Task: estimate the r2SCAN+rVV10 result for a C atom (bonded to H, C and 2 Co) of intact adsorbed dicobalt hexacarbonyl tert-butylacetylene on bare cubic TaN(100), distorted (coverage 0.65 per nm²) (remark: the thin slab distorts; the surface is metastable, as it has a lower form; a lower magnetic state wasn't used; partly dissociated, with a bond stretched by over 18%).
Answer: length of the C–H bond 1.08 Å, d(C–C) 1.32 Å, minimum C–Co bond length 2.00 Å, d_max(C–Co) 2.01 Å and height h above the top non-H atom of the adsorbate-free slab 3.6 Å

Task: estimate the r²SCAN result for an In atom (bonded to 4 O; 3.61 Å from the defect) at an O vacancy with one H 2.5 Å away (charge -1; as H on metal; the missing O was bonded to 4 In; the metals nearest to the vacant site are In at 1.9 Å, In at 2.0 Å, In at 2.0 Å, In at 2.4 Å and In at 3.7 Å) in non-crystalline In–Ga–Zn oxide with [In]:[Ga]:[Zn] = 4:1:1 (remark: such values missed their lab check, which had only other elements; a learned potential made the glass; the structure isn't a minimum in HSE06; it may ionize in a larger cell; metals trap two of the electrons, and in HSE06 such forms are almost never as stable as charge +1; includes a lasting rearrangement of the glass).
Answer: ¹¹⁵In C_Q -261 MHz and quadrupolar asymmetry 0.79

Task: estimate the HSE06 ΔSCF on r2SCAN+rVV10 geometries result for an F atom (bonded to Si of the surface; accepting an H bond from N) of reacted NF3 (split into F2HN (with H from the slab, with no bond to the surface) and F (on Si)) on hydrogen-passivated Si(110) surface with one H per outermost Si atom (surface coverage 0.80 nm⁻²) (remark: not checked against measurements; other products may be lower).
Answer: F 1s core-level shift (CLS) from the line of F bound to N in gas-phase NF₃ -4.50 eV

Task: estimate the r2SCAN with semicore states result for a Zn atom (bonded to 4 O at 1.94 to 2.10 Å) in non-crystalline In–Ga–Zn oxide with [In]:[Ga]:[Zn] = 2:3:1 (no defects, quench #4) (remark: such values missed their lab check; a learned potential made the glass).
Answer: C_Q (e²qQ/h) of ⁶⁷Zn 23.0 MHz